Computed values

MoTiSi in Ima2, No. 46, Ga(Si), 1 of 8 replaced by r2SCAN+D3(BJ)-ATM (remark: doubtful: it includes the strain energy of another functional's geometry) => energy of substitution 1.1 eV
RuTe₂ in Pa-3, No. 205, Sb(Ru), 1 of 8 replaced by DFT (PBE) (remark: doubtful: it includes the strain energy of another functional's geometry) => energy of substitution 1.9 eV
Zn₂Cd₂S₃Se in P3m1, No. 156, Li(Zn) (site 1 of 2), 1 of 8 replaced by PBE+D3(BJ) (remark: doubtful: it includes the strain energy of another functional's geometry) => energy of substitution -0.1 eV
Ge₃Si₃N₈ in Imm2, No. 44, O(N) (site 4 of 4), 1 of 16 replaced by DFT (PBEsol) (remark: doubtful: it includes the strain energy of another functional's geometry) => energy of substitution -0.7 eV
SnCu₄Mg in F-43m, No. 216, Al(Mg), 1 of 4 replaced by MACE-MPA-0 (machine-learned potential) => energy of substitution 0.6 eV
fluorite-type PtGa2 in Fm-3m, Co substituting for Pt, 1 in 8 by MACE-MPA-0 (machine-learned potential) => energy of substitution 1.4 eV
CdLiC₁₂ in P6/mmm, No. 191, Hg(Cd), 1 of 4 replaced by DFT (PBEsol) => energy of substitution -0.6 eV
Ga₄NAs₂Sb in Pmm2, No. 25, Cd(Ga) (next to 2 N), 1 of 16 replaced by PET-MAD-S 1.6 (machine-learned potential) => energy of substitution -0.2 eV
ZrHfBr₈ in P2, No. 3, Se(Br) (site 2 of 4), 1 of 32 replaced by PBE+D3(BJ) => energy of substitution 2.5 eV
AlGaAsSb in P3m1, No. 156, Sn(Al), 1 of 9 replaced by SCAN (remark: doubtful: it includes the strain energy of another functional's geometry) => energy of substitution 1.1 eV
antifluorite Na₂O, Mg(Na), 1 of 32 replaced by SevenNet-l3i5+D3(BJ) (machine-learned potential) => energy of substitution -1.4 eV
Li₃CsS₂ in P-3m1, No. 164, As(S), 1 of 12 replaced by DFT (PBE) => energy of substitution 3.1 eV
fluorite CaF₂, S(F), 1 of 16 replaced by DFT (r2SCAN) (remark: doubtful: the cells may differ in a second way, such as a distortion that only some of them made, so their differences needn't come from the stated change) => energy of substitution 7.5 eV
LiBO2 in P21/c, N substituting for O (4-fold site), 1 in 16 by MACE-MPA-0+D3(BJ) (machine-learned potential) => energy of substitution 5.5 eV
NiAl in R-3m, Zn substituting for Al, 1 in 16 by DFT-LDA (remark: doubtful: it includes the strain energy of another functional's geometry) => energy of substitution 0.5 eV
MoWO₆ in P4mm, No. 99, Nb(Mo), 1 of 4 replaced by PET-MAD-S 1.6 (machine-learned potential) => energy of substitution -1.2 eV
InScSi₂O₇ in C2, No. 5, Ga(Si), 1 of 6 replaced by SevenNet-l3i5 (machine-learned potential) => energy of substitution 4.8 eV
Al₄Mg in P-1, No. 2, Zn(Mg), 1 of 7 replaced by DFT (PBEsol) => energy of substitution 0.0 eV
AlGa₃As₄ in Cm, No. 8, Cd(Al) (site 1 of 2), 1 of 4 replaced by PET-OMAD-S (machine-learned potential) => energy of substitution 1.2 eV
ScGaCu₂O₄ in P-3m1, No. 164, Si(Ga), 1 of 4 replaced by DFT (PBEsol) => energy of substitution -0.2 eV
Ge₅Si₃ in P3m1, No. 156, Sb(Ge) (site 5 of 5), 1 of 20 replaced by DFT (PBE) => energy of substitution 0.8 eV
SnCdSi₂O₇ in C2, No. 5, In(Si), 1 of 6 replaced by DFT (PBEsol) (remark: doubtful) => energy of substitution 7.0 eV
AlGa₅N₆ in P3m1, No. 156, Ge(N) (site 1 of 6), 1 of 24 replaced by MACE-MPA-0 (machine-learned potential) => energy of substitution 5.1 eV
TaNb2C3 in P-3m1, V substituting for Nb, 1 in 8 by BLYP (remark: doubtful: it includes the strain energy of another functional's geometry) => energy of substitution 0.5 eV
GaAlAs2 in Cm, Zn substituting for Ga (site 2 of 2), 1 in 9 by r2SCAN+rVV10 => energy of substitution 1.0 eV
Nb₂CSn MAX phase, Pb(Sn), 1 of 8 replaced by DFT (PBE) (remark: doubtful: it includes the strain energy of another functional's geometry) => energy of substitution 0.5 eV
wittichenite (BiCu₃S₃), Pb(Bi), 1 of 4 replaced by DFT (PBE) => energy of substitution -0.3 eV
CaS in R-3m, No. 166, Cl(S), 1-in-16 doping, with +1.2% equibiaxial strain parallel to (111) by DFT (PBE) => energy of substitution 0.8 eV
Sn₂Ge₅Si in P3m1, No. 156, In(Sn) (next to 3 Ge and 1 Si), 1 of 8 replaced by DFT (r2SCAN) (remark: doubtful: it includes the strain energy of another functional's geometry) => energy of substitution 0.2 eV
rock-salt ZrN in Fm-3m, No. 225, Nb(Zr), 1 of 16 replaced by MACE-MPA-0 (machine-learned potential) => energy of substitution 1.5 eV
Al₆NiPt₃ in P3m1, No. 156, Au(Pt) (site 2 of 3), 1 of 9 replaced by DFT (PBE) (remark: doubtful: it includes the strain energy of another functional's geometry) => energy of substitution 1.4 eV
alpha-quartz GeO₂, H(O), 1 of 18 replaced by SevenNet-l3i5 (machine-learned potential) => energy of substitution 3.7 eV